Simulation summary

Ca<sub>3</sub>Cu<sub>3</sub>Ga<sub>6</sub>SnSi<sub>2</sub> (C2) / PET-OMAD-S (machine-learned potential) / G<sub>VRH</sub>: 25.43 GPa / isotropic Young's modulus in the Voigt–Reuss–Hill (VRH) scheme: 67.76 GPa / highest Γ-point phonon frequency of the simulation cell: 368.3 cm-1 / formation energy referenced to the Imm2 phases of CaCuGa<sub>2</sub>Si and CaCuGa<sub>2</sub>Sn: -1.688 meV/atom / ν (Hill average): 0.332 / isotropic aggregate V<sub>P</sub>: 4.305 km/s
Sc<sub>2</sub>N (I4<sub>1</sub>/amd) / PET-OMAD-S (machine-learned potential) / G<sub>VRH</sub>: 66.26 GPa / isotropic Young's modulus in the Voigt–Reuss–Hill (VRH) scheme: 165.2 GPa / elastic tensor component C<sub>11</sub>: 228.9 GPa / elastic tensor component C<sub>12</sub>: 56.07 GPa / elastic tensor component C<sub>13</sub>: 60.90 GPa / elastic tensor component C<sub>33</sub>: 171.0 GPa
Ca<sub>3</sub>Al<sub>2</sub>Ge<sub>4</sub> (C2/m) / DFT-PBEsol / G<sub>VRH</sub>: 36.22 GPa / isotropic Young's modulus in the Voigt–Reuss–Hill (VRH) scheme: 89.30 GPa / ν (Hill average): 0.233 / isotropic aggregate V<sub>P</sub>: 5.133 km/s / shear sound speed (polycrystalline): 3.030 km/s / θ<sub>D</sub> from the mean sound velocity: 358.2 K
Cu<sub>5</sub>Si (P-62m) / PET-OMAD-S (machine-learned potential) / G<sub>VRH</sub>: 48.73 GPa / isotropic Young's modulus in the Voigt–Reuss–Hill (VRH) scheme: 131.4 GPa / elastic tensor component C<sub>11</sub>: 203.7 GPa / elastic tensor component C<sub>12</sub>: 128.6 GPa / elastic tensor component C<sub>13</sub>: 95.07 GPa / elastic tensor component C<sub>33</sub>: 260.4 GPa
MgCd3Te3Se (R3m) / MACE-MPA-0+D3(BJ) (machine-learned potential) / G<sub>VRH</sub>: 11.17 GPa / isotropic Young's modulus in the Voigt–Reuss–Hill (VRH) scheme: 30.65 GPa / highest Γ-point phonon frequency of the simulation cell: 267.7 cm-1 / formation energy referenced to the P-43m phases of MgCd<sub>3</sub>Te<sub>4</sub> and MgCd<sub>3</sub>Se<sub>4</sub>: 8.024 meV/atom / ν (Hill average): 0.372 / isotropic aggregate V<sub>P</sub>: 3.250 km/s
MgNi₂AuN (No. 123) / MACE-MPA-0 (machine-learned potential) / G<sub>VRH</sub>: 52.99 GPa / isotropic Young's modulus in the Voigt–Reuss–Hill (VRH) scheme: 139.6 GPa / elastic tensor component C<sub>11</sub>: 225.9 GPa / elastic tensor component C<sub>12</sub>: 143.2 GPa / elastic tensor component C<sub>13</sub>: 63.11 GPa / elastic tensor component C<sub>33</sub>: 185.8 GPa
Ca4Mg6Zn3In (P1) / PET-MAD-S 1.6 (machine-learned potential) / G<sub>VRH</sub>: 18.21 GPa / isotropic Young's modulus in the Voigt–Reuss–Hill (VRH) scheme: 46.20 GPa / highest Γ-point phonon frequency of the simulation cell: 265.0 cm-1 / formation energy referenced to the C2/m phases of Ca<sub>2</sub>Mg<sub>3</sub>Zn<sub>2</sub> and Ca<sub>2</sub>Mg<sub>3</sub>In<sub>2</sub>: 6.073 meV/atom / ν (Hill average): 0.268 / isotropic aggregate V<sub>P</sub>: 4.434 km/s
BaSrPo<sub>2</sub> (P4/mmm) / PBEsol+D3 / G<sub>VRH</sub>: 19.39 GPa / isotropic Young's modulus in the Voigt–Reuss–Hill (VRH) scheme: 49.04 GPa / formation energy referenced to the Fm-3m phases of BaPo and SrPo: 21.45 meV/atom / ν (Hill average): 0.265 / isotropic aggregate V<sub>P</sub>: 3.031 km/s / shear sound speed (polycrystalline): 1.715 km/s
CdHg<sub>11</sub>S<sub>12</sub> (Pm) / Stillinger-Weber (force field) / G<sub>VRH</sub>: 25.46 GPa / isotropic Young's modulus in the Voigt–Reuss–Hill (VRH) scheme: 67.89 GPa / highest Γ-point phonon frequency of the simulation cell: 359.0 cm-1 / formation energy referenced to the R3m phases of CdS and HgS: -0.004 meV/atom / ν (Hill average): 0.333 / isotropic aggregate V<sub>P</sub>: 3.697 km/s
Ti<sub>2</sub>TaNb<sub>3</sub>Mn<sub>6</sub> (I4mm) / MACE-MPA-0 (machine-learned potential) / G<sub>VRH</sub>: 83.78 GPa / isotropic Young's modulus in the Voigt–Reuss–Hill (VRH) scheme: 223.7 GPa / highest Γ-point phonon frequency of the simulation cell: 286.6 cm-1 / formation energy referenced to the P4/mmm phases of TiNb<sub>2</sub>Mn<sub>3</sub> and TiTa<sub>2</sub>Mn<sub>3</sub>: -1.317 meV/atom / ν (Hill average): 0.335 / isotropic aggregate V<sub>P</sub>: 6.227 km/s
BaSrPt<sub>2</sub>In<sub>4</sub> (P-1) / SevenNet-l3i5 (machine-learned potential) / G<sub>VRH</sub>: 12.44 GPa / isotropic Young's modulus in the Voigt–Reuss–Hill (VRH) scheme: 33.78 GPa / highest Γ-point phonon frequency of the simulation cell: 122.7 cm-1 / formation energy referenced to the Cmcm phases of BaPtIn<sub>2</sub> and SrPtIn<sub>2</sub>: 6.697 meV/atom / ν (Hill average): 0.357 / isotropic aggregate V<sub>P</sub>: 2.578 km/s
Mg<sub>3</sub>Ag<sub>2</sub>Ga<sub>9</sub> (Immm) / PET-OMAD-S (machine-learned potential) / G<sub>VRH</sub>: 12.28 GPa / isotropic Young's modulus in the Voigt–Reuss–Hill (VRH) scheme: 34.54 GPa / ν (Hill average): 0.407
ZnCdV<sub>2</sub>O<sub>7</sub> (C2) / DFT-PBEsol / G<sub>VRH</sub>: 23.95 GPa / isotropic Young's modulus in the Voigt–Reuss–Hill (VRH) scheme: 66.65 GPa / highest Γ-point phonon frequency of the simulation cell: 902.9 cm-1 / ν (Hill average): 0.391 / isotropic aggregate V<sub>P</sub>: 5.422 km/s / shear sound speed (polycrystalline): 2.290 km/s
Nb<sub>8</sub>Mo<sub>6</sub>IrRu (Fmmm) / PET-OMAD-S (machine-learned potential) / G<sub>VRH</sub>: 76.51 GPa / isotropic Young's modulus in the Voigt–Reuss–Hill (VRH) scheme: 205.1 GPa / highest Γ-point phonon frequency of the simulation cell: 251.9 cm-1 / formation energy referenced to the Pmmm phases of Nb<sub>4</sub>Mo<sub>3</sub>Ru and Nb<sub>4</sub>Mo<sub>3</sub>Ir: -0.361 meV/atom / ν (Hill average): 0.341 / isotropic aggregate V<sub>P</sub>: 5.520 km/s
Pt<sub>2</sub>Pd<sub>8</sub>Bi (C2/m) / PET-OMAD-S (machine-learned potential) / G<sub>VRH</sub>: 43.77 GPa / isotropic Young's modulus in the Voigt–Reuss–Hill (VRH) scheme: 121.7 GPa / ν (Hill average): 0.390 / isotropic aggregate V<sub>P</sub>: 4.126 km/s / shear sound speed (polycrystalline): 1.752 km/s / θ<sub>D</sub> from the mean sound velocity: 237.2 K
Ta7NbPb (Imm2) / SevenNet-0 (machine-learned potential) / G<sub>VRH</sub>: 22.85 GPa / isotropic Young's modulus in the Voigt–Reuss–Hill (VRH) scheme: 65.46 GPa / highest Γ-point phonon frequency of the simulation cell: 140.1 cm-1 / formation energy referenced to the I4/mmm phases of Nb<sub>8</sub>Pb and Ta<sub>8</sub>Pb: -0.980 meV/atom / ν (Hill average): 0.432 / isotropic aggregate V<sub>P</sub>: 3.528 km/s
Rb<sub>3</sub>TeF (Pm-3m) / B3PW91 / G<sub>VRH</sub>: 11.56 GPa / isotropic Young's modulus in the Voigt–Reuss–Hill (VRH) scheme: 28.52 GPa / elastic tensor component C<sub>11</sub>: 35.94 GPa / elastic tensor component C<sub>12</sub>: 8.78 GPa / elastic tensor component C<sub>44</sub>: 10.38 GPa / ν (Hill average): 0.233
KLi₂LuSb₂ (No. 12) / PET-OMat-S (machine-learned potential) / G<sub>VRH</sub>: 18.25 GPa / isotropic Young's modulus in the Voigt–Reuss–Hill (VRH) scheme: 43.99 GPa / ν (Hill average): 0.205 / isotropic aggregate V<sub>P</sub>: 3.192 km/s / shear sound speed (polycrystalline): 1.945 km/s / θ<sub>D</sub> from the mean sound velocity: 213.1 K
MnCo3 (P-6m2) / MEAM (force field) / G<sub>VRH</sub>: 71.26 GPa / isotropic Young's modulus in the Voigt–Reuss–Hill (VRH) scheme: 189.4 GPa / elastic tensor component C<sub>11</sub>: 293.1 GPa / elastic tensor component C<sub>12</sub>: 137.7 GPa / elastic tensor component C<sub>13</sub>: 124.7 GPa / elastic tensor component C<sub>33</sub>: 298.3 GPa
CdHg<sub>2</sub>Zn<sub>2</sub>Te<sub>5</sub> (C2) / Stillinger-Weber (force field) / G<sub>VRH</sub>: 17.68 GPa / isotropic Young's modulus in the Voigt–Reuss–Hill (VRH) scheme: 47.08 GPa / ν (Hill average): 0.331 / isotropic aggregate V<sub>P</sub>: 3.221 km/s / shear sound speed (polycrystalline): 1.618 km/s / θ<sub>D</sub> from the mean sound velocity: 171.0 K
IrO2 (P42/mnm) / MACE-MPA-0 (machine-learned potential) / G<sub>VRH</sub>: 81.32 GPa / isotropic Young's modulus in the Voigt–Reuss–Hill (VRH) scheme: 220.6 GPa / elastic tensor component C<sub>11</sub>: 288.2 GPa / elastic tensor component C<sub>12</sub>: 250.6 GPa / elastic tensor component C<sub>13</sub>: 193.0 GPa / elastic tensor component C<sub>33</sub>: 480.1 GPa
SrGaAlSe₄ (No. 125) / PET-OMat-S (machine-learned potential) / G<sub>VRH</sub>: 15.92 GPa / isotropic Young's modulus in the Voigt–Reuss–Hill (VRH) scheme: 39.65 GPa / elastic tensor component C<sub>11</sub>: 39.69 GPa / elastic tensor component C<sub>12</sub>: 16.77 GPa / elastic tensor component C<sub>13</sub>: 12.07 GPa / elastic tensor component C<sub>33</sub>: 80.28 GPa
Zn<sub>2</sub>CuAg<sub>12</sub> (Immm) / MACE-MPA-0 (machine-learned potential) / G<sub>VRH</sub>: 21.91 GPa / isotropic Young's modulus in the Voigt–Reuss–Hill (VRH) scheme: 60.35 GPa / highest Γ-point phonon frequency of the simulation cell: 149.8 cm-1 / formation energy referenced to the Immm phases of CuAg<sub>4</sub> and ZnAg<sub>4</sub>: -2.863 meV/atom / ν (Hill average): 0.377 / isotropic aggregate V<sub>P</sub>: 3.410 km/s
CsLi2Sb (Pmmn) / DFT-PBEsol / G<sub>VRH</sub>: 10.37 GPa / isotropic Young's modulus in the Voigt–Reuss–Hill (VRH) scheme: 25.80 GPa / ν (Hill average): 0.244 / isotropic aggregate V<sub>P</sub>: 2.906 km/s / shear sound speed (polycrystalline): 1.690 km/s